Calculations on an isolated Mo adatom on Ta(110) whose top layer contains Bi at a fraction of 1/4 with r2SCAN+rVV10 (remark: the added element's arrangement is assumed) yield a distance to the closest Ta atom at the transition state for the easiest surface hop of 2.27 angstrom, a height h at the TS of the most favorable hop, above the top atom of the clean surface of 0.92 angstrom, a Bader partial charge at the lowest-barrier hop's transition state of -0.19 e and an adatom local spin magnetic moment, magnitude, by Hirshfeld analysis at the saddle of the minimum-barrier hop of 0.00 μB.